DFT results

1. tetragonal SrCaTi₂O₆ in I4̄2m: HSEsol calculated band gap 3.62 eV